r2SCAN+rVV10 run on AlN(10-10), with one NH2 on each top Al and one H on each top N, reaction N-AlCl2* + NH3 → N-AlCl(NH2)* + HCl (co-reactant's ligand exchange; following N-H* + AlCl3 → N-AlCl2* + HCl; the grafted Al is bonded to one N and two NH2 of the surface), 0.93 nm² cell (remark: this method missed its lab check on barriers; a higher saddle may lie on the way) finished: activation barrier (from the adsorbed state) = 0.87 eV, transition-state energy (relative to the separated reactants) = 0.35 eV, reverse barrier (from an intermediate) = 0.78 eV, overall barrier (largest rise from any state to a later one, desorption included) = 1.57 eV
HSE06 on r2SCAN+rVV10 geometries run on non-polar orthorhombic (Pbcn) HfO2 with Co on 9.38% of the cation sites and compensating vacancies on 4.69% of the O sites, stress-free, one quasi-random Hf29Co3O61 cell (remark: not checked against measurements) finished: highest filled level relative to the polar Pca21 phase's (aligned at the anions) = -0.17 eV, lowest empty level relative to the polar Pca21 phase's (aligned at the anions) = 0.00 eV